DFT results

Formula, Symmetry, Functional, Result
Sc2AuSi3, Fmmm, r²SCAN, interband ε2 (3 eV) 15; interband ε2 (5 eV) 9.3
Zr4Al3C6, P6_3/mmc, r²SCAN, interband ε2 (3 eV) 7.5; interband ε2 (5 eV) 9.0
La10Bi3Te3, P-62m, r2SCAN+rVV10, interband ε2 (3 eV) 9.8; interband ε2 (5 eV) 9.9
Mg3Cu8Ge, R3m, r²SCAN, interband ε2 (0.5 eV) 182; interband ε2 (0.75 eV) 78; interband ε2 (1 eV) 37; interband ε2 (1.25 eV) 27; interband ε2 (1.5 eV) 18; interband ε2 (2 eV) 19
CaZn4, I4/mmm, r²SCAN, interband ε2 (0.5 eV) 34; interband ε2 (0.75 eV) 46; interband ε2 (1 eV) 46; interband ε2 (1.25 eV) 41; interband ε2 (1.5 eV) 38; interband ε2 (2 eV) 24
ZrFe4Sn, F-43m, r²SCAN, interband ε2 (3 eV) 16; interband ε2 (5 eV) 9.5
Y4GaS3, I4/mmm, r²SCAN, interband ε2 (3 eV) 7.2; interband ε2 (5 eV) 5.4
LuAu3Al7, R-3c, r²SCAN, interband ε2 (0.5 eV) 20; interband ε2 (0.75 eV) 20; interband ε2 (1 eV) 22; interband ε2 (1.25 eV) 31; interband ε2 (1.5 eV) 29; interband ε2 (2 eV) 34
La3AgIn2, P4/mmm, r²SCAN, interband ε2 (3 eV) 9.0; interband ε2 (5 eV) 6.3
Sr2Pt4GaAl3, P-4m2, r²SCAN, interband ε2 (0.5 eV) 89; interband ε2 (0.75 eV) 59; interband ε2 (1 eV) 31; interband ε2 (1.25 eV) 25; interband ε2 (1.5 eV) 19; interband ε2 (2 eV) 14
HfNb3Sn2C2, P3m1, r²SCAN, interband ε2 (3 eV) 16; interband ε2 (5 eV) 12
La2Mg4RhIr, Amm2, r²SCAN, interband ε2 (0.5 eV) 60; interband ε2 (0.75 eV) 38; interband ε2 (1 eV) 24; interband ε2 (1.25 eV) 21; interband ε2 (1.5 eV) 22; interband ε2 (2 eV) 18
Sc3AuAl2, P4/mmm, r²SCAN, interband ε2 (3 eV) 12; interband ε2 (5 eV) 6.8
LaMgPd2Si2, P-3m1, r²SCAN, interband ε2 (3 eV) 7.8; interband ε2 (5 eV) 8.0
CaNbRu2, P4/mmm, r²SCAN, interband ε2 (3 eV) 16; interband ε2 (5 eV) 11
Sc4Ru2CuIn, R-3m, r²SCAN, interband ε2 (0.5 eV) 50; interband ε2 (0.75 eV) 48; interband ε2 (1 eV) 31; interband ε2 (1.25 eV) 18; interband ε2 (1.5 eV) 13; interband ε2 (2 eV) 13
MgPt3Ga3, R-3, r²SCAN, interband ε2 (3 eV) 15; interband ε2 (5 eV) 7.3
CaPtBi, F-43m, r2SCAN+rVV10, interband ε2 (0.5 eV) 14; interband ε2 (0.75 eV) 4.5; interband ε2 (1 eV) 2.0; interband ε2 (1.25 eV) 10; interband ε2 (1.5 eV) 14; interband ε2 (2 eV) 5.4
MnPt5Ga, P4/mmm, r²SCAN, interband ε2 (0.5 eV) 57; interband ε2 (0.75 eV) 48; interband ε2 (1 eV) 33; interband ε2 (1.25 eV) 27; interband ε2 (1.5 eV) 26; interband ε2 (2 eV) 27
Sc2Mg, I4/mmm, r²SCAN, interband ε2 (3 eV) 7.3; interband ε2 (5 eV) 4.8
CoPdGe4, R-3m, r²SCAN, interband ε2 (0.5 eV) 63; interband ε2 (0.75 eV) 35; interband ε2 (1 eV) 31; interband ε2 (1.25 eV) 30; interband ε2 (1.5 eV) 28; interband ε2 (2 eV) 18
Pd6Ag2S, Fm-3m, r²SCAN, interband ε2 (3 eV) 14; interband ε2 (5 eV) 5.3
HfBe5, P6/mmm, r²SCAN, interband ε2 (0.5 eV) 43; interband ε2 (0.75 eV) 32; interband ε2 (1 eV) 26; interband ε2 (1.25 eV) 22; interband ε2 (1.5 eV) 20; interband ε2 (2 eV) 19
inverse Heusler Fe2NiAl, -, r²SCAN, interband ε2 (3 eV) 13; interband ε2 (5 eV) 6.7
Ti3PdN, Pm-3m, r²SCAN, interband ε2 (3 eV) 15; interband ε2 (5 eV) 7.8
Y5ScP6, C2/m, r²SCAN, interband ε2 (3 eV) 9.6; interband ε2 (5 eV) 8.3
Sc2GaSi2, P4/mbm, r²SCAN, interband ε2 (3 eV) 21; interband ε2 (5 eV) 10
MgHf6Rh5, Immm, r²SCAN, interband ε2 (3 eV) 11; interband ε2 (5 eV) 12
ScMgAg4, Cmmm, r²SCAN, interband ε2 (3 eV) 12; interband ε2 (5 eV) 5.0
Mg3In2Sn4, C2/m, r²SCAN, interband ε2 (3 eV) 9.0; interband ε2 (5 eV) 1.6
IrZn4, Im-3m, r²SCAN, interband ε2 (0.5 eV) 27; interband ε2 (0.75 eV) 19; interband ε2 (1 eV) 12; interband ε2 (1.25 eV) 8.8; interband ε2 (1.5 eV) 8.9; interband ε2 (2 eV) 13
Ca2Pt3ZnSi4, P-4m2, r²SCAN, interband ε2 (3 eV) 7.5; interband ε2 (5 eV) 7.5